Calculated properties

| crystal | case | method | remark | reactive adsorption energy from the gas (negative if exothermic) [eV] |
|---|---|---|---|---|
| TiBr4 on an unpassivated Si(100) wafer surface, p(2×2) with buckled dimers | coverage 0.85 per nm², reacted: split into TiBr3 (on Si) and Br (on Si), 1 Br-Ti bond opened | RPBE-D3//r²SCAN+rVV10 | the same calculation in r2SCAN+rVV10 missed its lab check; other products may be lower | -2.06 |